First-principles data

Calculations on LaMg₁₆Al₁₂ (space group I-43m, cubic) with r²SCAN yield a plasma frequency of 3.86 eV, an rms Fermi velocity ⟨v_F²⟩^(1/2) of 5.76 ×10⁵ m/s and a resistivity–mean free path product (ρλ) of 21.1 ×10⁻¹⁶ Ω m².
Calculations on Ba₂Pd₆SiSb (space group R-3m, rhombohedral) with r²SCAN yield a Ba 5d projected DOS at the Fermi level (states/eV per Ba atom) of 0.33, a Pd 4d projected DOS at the Fermi level (states/eV per Pd atom) of 0.24, a Si 3p projected DOS at the Fermi level (states/eV per Si atom) of 0.90, a Sb 5s projected DOS at the Fermi level (states/eV per Sb atom) of 0.067 and a Sb 5p projected DOS at the Fermi level (states/eV per Sb atom) of 0.24.